Calculations on a C atom (in C3H5O2; bonded to 2 O and C) of reacted EtCOOH (split into C3H5O2 (on Al) and H (on O)) on bare alpha-Al2O3 (0001) (adsorbed at an areal density of 0.73/nm²) with r2SCAN ΔSCF on r2SCAN+rVV10 geometries (remark: not checked against measurements; other products may be lower) yield an initial-state part of the C 1s shift (relative to C bonded to 2 O and C in gaseous EtCOOH) of 0.19 eV.

With transition-state theory on r2SCAN+rVV10, we obtain for one HF molecule in non-crystalline silicon oxycarbide containing 9 atom % C but no H (simulation cell Si42C10O64) (at the bottleneck of one simulation cell, within a ring of 10 Si, 1 C and 9 O, centered 2.41 Å from the nearest atom of the unperturbed glass, shortest contact H···O 1.63 Å) (remark: not checked against measurements; the glass is a bond-switching model; may hold only below about 10^3 Pa; for the intact gas, which may also react with the glass; one of the path's saddles is unconfirmed, so the barrier may be too low; uncertain by an order of magnitude or more; a real film may be far more permeable) a log10 of the permeability in mol/(m s Pa) (that cell's, dilute gas, 25 °C) of -12.4.

With r2SCAN, we obtain for an O atom (bonded to 1 Ga and 2 Zn at 1.79 to 1.95 Å) in a-InGaZnO4 (cooling rate 3 K/ps) (sample 4, generated by quenching, no defect introduced) (remark: such values missed their lab check; a learned potential made the glass) a quadrupole coupling C_Q of ¹⁷O of 3.44 MHz and a field-gradient asymmetry η of 0.78.

Calculations on the aqueous cleavage of the Si-N bond of Si(OH)3-N(SiH3)2 (a cluster model of silicon nitride) by two HF (3 further explicit waters, etchant at 1 mol/L, its parts already together, associative path) with LC-ωPBE-D3(BJ)/SMD//B3LYP-D4 (remark: this method missed its lab check; in ωB97M-V/SMD it lies below a neighboring minimum, so is no barrier from that side) yield a Gibbs energy of the second transition state relative to the separated reactants (H transfer, 25 °C) of 36.7 kJ/mol.

Calculations on the reaction O-H* + Si(nPr)Cl3 → O-Si(nPr)Cl2* + HCl (first ligand exchange) on silanol-terminated SiO2(101) in the α-cristobalite structure, αOH = 4.9 OH/nm² (single silanols only) (surface supercell of 1.63 nm²) with r2SCAN+rVV10 yield a length of the new Si-O bond in the product of 1.61 Å.

Calculations on Ge on C's site next to a vacancy of C in C [Fd-3m] (in its lowest form at each charge) with HSE06 yield a lowest principal value of the elastic dipole (positive if it expands the crystal) (charge 0) of -13.5 eV, a middle principal value of the elastic dipole (positive if it expands the crystal) (charge 0) of 29.7 eV and a highest principal value of the elastic dipole (positive if it expands the crystal) (charge 0) of 29.7 eV.

Calculations on the (401) surface of Al [Fm-3m] (unreconstructed, vicinal to (100)) with r2SCAN+rVV10 on rescaled PBEsol geometries (remark: not checked against measurements) yield a surface energy of 1.33 J/m2. In the lab, Al (Fm-3m) shows a mean surface energy of 1.1 J/m² (300 K, approximate).

With rev-vdW-DF2//r2SCAN+rVV10, we obtain for the reaction O-Sn(NMe2)3* + H2O → O-Sn(NMe2)2(OH)* + HNMe2 (co-reactant's ligand exchange; following O-H* + Sn(NMe2)4 → O-Sn(NMe2)3* + HNMe2; the grafted Sn is bonded to one O of the surface) on hydroxylated bixbyite In2O3(111), with 3.4 bridging OH per nm² (1.78 nm² cell) (remark: not checked against measurements) an adsorption energy before reaction (negative if bound) of -0.69 eV, a reaction energy (from the separated reactants to the separated products) of -0.38 eV, a reaction energy (from the separated reactants to the adsorbed products, before desorption) of -1.48 eV and a desorption energy of the gaseous product of 1.11 eV.

With PBE0-D3(BJ), we obtain for the gas-phase reaction B(OEt)3 + NH3 → B(NH2)(OEt)2 + EtOH (remark: not checked against measurements) a reaction enthalpy at 298 K of 33.4 kJ/mol and a reaction entropy at 298 K and 1 bar of 40 J/(mol K).

Calculations on the reaction Si-O + HF → Si-F + H-O of one molecule with one Si-O bond in FSG (SiOF) with 7 at.% F (modeled as Si36F8O68) (for one representative 1.63 Å Si–O bond, attacked Si coordinated by 4 O, leaving O by 2 Si, Si–O–Si angle 130°) with r2SCAN+rVV10 (remark: this method missed its lab check on reaction energies; the glass is a bond-switching model) yield a free energy of reaction (each gas at 1 bar, 25 °C) of 0.32 eV, a free energy of reaction (each gas at 1 bar, 400 °C) of 0.89 eV and a free energy of reaction (each gas at 1 bar, 900 °C) of 1.63 eV.

With LAK on r2SCAN geometries, we obtain for an In atom (neighbours O at 2.07, 2.17, 2.18, 2.19 and 2.40 Å; H at 1.91 Å; nearest metal Zn at 3.05 Å; 1.91 Å from the defect) at interstitial H (charge 0; as H on metal; nearest metals In at 1.9 Å, Ga at 2.0 Å, Zn at 2.4 Å, In at 3.5 Å and Zn at 3.6 Å) in a-InGaZnO (In:Ga:Zn = 3:1:1) (remark: a learned potential made the glass; the structure isn't a minimum in HSE06; the isotropic part lacks core polarization; this form is never the stable one in HSE06) an isotropic ¹¹⁵In hyperfine coupling of -244 MHz, a principal ¹¹⁵In hyperfine value (smallest in size) of -208 MHz, a principal ¹¹⁵In hyperfine value (middle in size) of -259 MHz and a principal ¹¹⁵In hyperfine value (largest in size) of -264 MHz.

Calculations on O_i near the a-HfO2/a-SiO2 interface (at a depth of 0.7 Å in amorphous SiO2 from interface 2, first shell of 1 Hf + 1 Si for defect charge 0 and 2 Hf + 1 Si for -2) with TASK (remark: one site in one model; shallow levels aren't counted; the defect moves or rebonds away from this site; its depth differs with its charge) yield a stable charge with the Fermi level at the VBM of amorphous HfO2 of 0.00 e and a stable charge with the Fermi level at the CBM of amorphous HfO2 of -2 e.